Simulation summary

[r²SCAN] Cs2O7PbTa2 in Imm2, #44: electron band mass = 0.85 m_0
[r²SCAN+rVV10] BaGeTe2 in C2/c, #15: electron band mass = 0.61 m_0
[r²SCAN] SrC2O2N2 in R3c: electron band mass = 3.30 m_0
[r²SCAN] NaS4SiY in P21, #4: electron band mass = 1.60 m_0
[r²SCAN+rVV10] C26H22N4O10Zn2 in P-1, #2: electron band mass = 11.00 m_0
[r²SCAN] Ca3CrN4 in Pmn21, #31: electron band mass = 3.20 m_0
[r²SCAN] F6LiPbY in P-31c, #163: electron band mass = 1.10 m_0
[r²SCAN+rVV10] Br3H4MgN in P63, #173: electron band mass = 0.33 m_0